Calculated properties

According to PBEsol, a 2D sheet of VMoS3Te (biaxial in-plane strain ε = -1.2%) has an average nearest-neighbor distance of 2.394 Å, a z_max − z_min of the atomic positions of 3.430 Å, a shortest Te–X distance (X in the first shell) of 2.665 Å and a longest Te bond length in the first coordination shell of 2.696 Å.
According to r2SCAN, Ti2HfSrBa2O9 (space group Cmmm, #65) (+2% equibiaxial strain in (001), other strain components zero) has an average nearest-neighbor distance of 2.175 Å, a shortest Sr–X distance (X in the first shell) of 2.857 Å and a longest Sr bond length in the first coordination shell of 2.905 Å.
At the r2SCAN level, palladium tin silicide (Pd4Sn2Si3) (space group Amm2, #38) (in the unit cell of Pd4Ge2Si3) shows an average nearest-neighbor distance of 2.427 Å and a mean Sn-site bond distance (CN = 11) of 2.917 Å.
At the r2SCAN level, ordered Hf0.25Zr0.5Ti0.25N (space group Pmm2, #25) (+3% equibiaxial strain in (001), other strain components zero) shows an average nearest-neighbor distance of 2.252 Å, a shortest Ti–X distance (X in the first shell) of 2.219 Å and a longest Ti bond length in the first coordination shell of 2.320 Å.
According to PBE, a sheet of PbSTe (on the lattice of SnSTe) (remark: doubtful) has an average nearest-neighbor distance of 2.896 Å, a z_max − z_min of the atomic positions of 3.912 Å and a mean Pb-site bond distance (CN = 6) of 2.993 Å.
At the PBE level, a 2D sheet of zirconium tin sulfide (ZrSnS4) shows an average nearest-neighbor distance of 2.571 Å, a z_max − z_min of the atomic positions of 2.932 Å, an a of 3.678 Å, a lattice parameter b of 6.476 Å and a mean S-site bond distance (CN = 3) of 2.594 Å.
At the LDA level, TiSi (space group Cmmm) (+3% biaxial strain in the (001) plane, other dimensions held) shows an average nearest-neighbor distance of 2.638 Å, a shortest Si–X distance (X in the first shell) of 2.638 Å and a longest Si bond length in the first coordination shell of 2.824 Å.
At the PBEsol level, the Mn-Co-Ga-Sn compound Mn3Co6Ga2Sn (space group P-3m1, #164) (under uniaxial strain of -3.6% in the [0001] direction, other dimensions fixed) shows an average nearest-neighbor distance of 2.353 Å, a shortest Mn–X distance (X in the first shell) of 2.320 Å and a longest Mn bond length in the first coordination shell of 2.864 Å.
At the PBEsol level, a 2D sheet of zirconium(IV) selenide (uniaxially strained by +1.2% along a shortest lattice vector) shows an average nearest-neighbor distance of 2.671 Å, a z_max − z_min of the atomic positions of 3.141 Å, a shortest Zr–X distance (X in the first shell) of 2.671 Å, a longest Zr bond length in the first coordination shell of 2.681 Å and a lateral strain ε_lat (in-plane) of -0.244 %.
At the r2SCAN level, titanium tantalum niobium carbide (TiTa2NbC4) (space group Cmmm, #65) (shear strain of +4.5% between the [100] and [001] directions) shows an average nearest-neighbor distance of 2.165 Å, a shortest Ta–X distance (X in the first shell) of 2.171 Å and a longest Ta bond length in the first coordination shell of 2.271 Å.
According to PBE+D3(BJ), HfZrO4 (space group P-3m1) (+2.25% shear strain between [1-100] and [11-20]) has an average nearest-neighbor distance of 2.097 Å, a shortest Zr–X distance (X in the first shell) of 2.101 Å and a longest Zr bond length in the first coordination shell of 2.125 Å.
At the r2SCAN level, Ta2NbW2C5 (space group C2/m) (+1.5% uniaxial strain along [001], other dimensions held) shows an average nearest-neighbor distance of 2.187 Å, a shortest W–X distance (X in the first shell) of 2.145 Å and a longest W bond length in the first coordination shell of 2.342 Å.
According to PBEsol, BaGaBO3F2 (space group P-62c) (on the lattice of BaAlBO3F2) has an average nearest-neighbor distance of 1.763 Å and a mean Ga-site bond distance (CN = 5) of 1.897 Å.
At the PBE level, barium monoferrite (Fe2BaS4) (under uniaxial strain of +2% in the [100] direction, other dimensions fixed) shows an average nearest-neighbor distance of 2.367 Å, a shortest S–X distance (X in the first shell) of 2.207 Å and a longest S bond length in the first coordination shell of 2.207 Å.
At the PBEsol level, lead iron titanium oxide (PbFe2TiO6) (space group R3, #146) (in the unit cell of PbFe2SnO6) shows an average nearest-neighbor distance of 2.001 Å and a mean Ti-site bond distance (CN = 6) of 2.006 Å.
According to PBEsol, ordered In0.4Ga0.4Al0.2As (space group R3m, #160) (+3% equibiaxial strain in (0001), other strain components zero) has an average nearest-neighbor distance of 2.535 Å, a shortest As–X distance (X in the first shell) of 2.472 Å and a longest As bond length in the first coordination shell of 2.663 Å.
At the PBE level, the Co-Pd compound CoPd (space group P3m1, #156) (+2% equibiaxial strain in (11-20), other strain components zero) shows an average nearest-neighbor distance of 2.587 Å, a shortest Co–X distance (X in the first shell) of 2.456 Å and a longest Co bond length in the first coordination shell of 2.723 Å.
According to PBE+D3(BJ), bismuth vanadium sulfide (BiVS4) (space group P-6m2, #187) (under uniaxial strain of +2.4% in the [1-100] direction, other dimensions fixed) has an average nearest-neighbor distance of 2.573 Å, a shortest S–X distance (X in the first shell) of 2.429 Å and a longest S bond length in the first coordination shell of 2.726 Å.
According to PBE+D3(BJ), ordered Hf0.75Ti0.25S2 (space group P2/m, #10) (+1.5% equibiaxial strain in (001), other strain components zero) has an average nearest-neighbor distance of 2.505 Å, a shortest Hf–X distance (X in the first shell) of 2.535 Å and a longest Hf bond length in the first coordination shell of 2.544 Å.
At the PBE level, ThCr2Si2-type BaPd2As2 (space group I4/mmm) (on the lattice of CaPd2As2) shows an average nearest-neighbor distance of 2.693 Å and a mean Ba-site bond distance (CN = 16) of 3.349 Å.
According to PBEsol, FePtNi6 (space group Pmm2) (+1.5% biaxial strain in the (001) plane, other dimensions held) has an average nearest-neighbor distance of 2.496 Å, a shortest Fe–X distance (X in the first shell) of 2.489 Å and a longest Fe bond length in the first coordination shell of 2.555 Å.
According to PBE, 24R-SiC (space group R3m) (+2.4% biaxial strain in the (10-10) plane, other dimensions held) has an average nearest-neighbor distance of 1.911 Å, a shortest C–X distance (X in the first shell) of 1.910 Å and a longest C bond length in the first coordination shell of 1.945 Å.
According to PBEsol, NbSi7C8 (space group P3m1, #156) (+3% equibiaxial strain in (0001), other strain components zero) has an average nearest-neighbor distance of 1.924 Å, a shortest Si–X distance (X in the first shell) of 1.899 Å and a longest Si bond length in the first coordination shell of 1.945 Å.
According to PBEsol, pyrite-type palladium diselenide (external pressure of 3 GPa) (remark: doubtful) has an average nearest-neighbor distance of 2.487 Å.
At the PBE+D3(BJ) level, NbW3Se4Te4 (space group Pm) (+3% shear strain between [010] and [100]) shows an average nearest-neighbor distance of 2.607 Å, a shortest Te–X distance (X in the first shell) of 2.714 Å and a longest Te bond length in the first coordination shell of 2.769 Å.
At the r2SCAN level, a 2D sheet of ordered GaSe0.75S0.25 shows an average nearest-neighbor distance of 2.413 Å, a z_max − z_min of the atomic positions of 4.797 Å, an a of 3.724 Å, a lattice parameter b of 6.445 Å and a mean Ga-site bond distance (CN = 4) of 2.434 Å.
At the PBE level, Ni4GeSi3 (space group Pm) (on the lattice of Pt4GeSi3) shows an average nearest-neighbor distance of 2.413 Å and a mean Ni-site bond distance (CN = 10) of 2.719 Å.
According to PBE, ordered In0.5Ga0.5As0.5Sb0.5 (space group Cm, #8) (+3% equibiaxial strain in (010), other strain components zero) has an average nearest-neighbor distance of 2.666 Å, a shortest Sb–X distance (X in the first shell) of 2.707 Å and a longest Sb bond length in the first coordination shell of 2.940 Å.
At the PBEsol level, ordered CsBaCl2.5Br0.5 (space group Cmmm, #65) (in the unit cell of Cs2Pb2Cl5Br) shows an average nearest-neighbor distance of 2.951 Å and a mean Ba-site bond distance (CN = 6) of 2.854 Å.
According to PBEsol, FeCoPtNi (space group Pmmm) (-1.5% uniaxial strain along [010], other dimensions held) has an average nearest-neighbor distance of 2.523 Å, a shortest Pt–X distance (X in the first shell) of 2.523 Å and a longest Pt bond length in the first coordination shell of 2.570 Å.
At the LDA level, the Mo-Mn-Ir-Pt compound Mo3Mn3IrPt (space group Pm, #6) (+4.5% equibiaxial strain in (001), other strain components zero) shows an average nearest-neighbor distance of 2.541 Å, a shortest Mo–X distance (X in the first shell) of 2.467 Å and a longest Mo bond length in the first coordination shell of 3.112 Å.
According to PBE, Cd2InN (space group Cmcm) has an average nearest-neighbor distance of 2.467 Å and a mean Cd-site bond distance (CN = 2) of 2.280 Å.